Zn3Si2GeN6 (C2/m, No. 12); WC; hole mass (harmonic mean over directions): 0.744 m_e